{"formula": "fluorinated monoclinic HfO2(-111) with a surface F density of 18.3 × 10¹⁴ cm⁻²", "case": "Cl atom (bonded to Ta; Cl-Ta 2.29 Å; one of 2 alike) of intact adsorbed TaCl5, coverage = 0.76/nm2", "xc": "PBEsol ΔSCF on r2SCAN+rVV10 geometries", "remark": "its lab check passed, but had no case like this; the surface is metastable, as it has a lower form; partly dissociated, with a bond stretched by over 18%; a bond of the surface opens", "core-level Cl 2p3/2 binding energy (from the vacuum level of the adsorbate-free surface, calibrated to one measured line) [eV]": 205.79}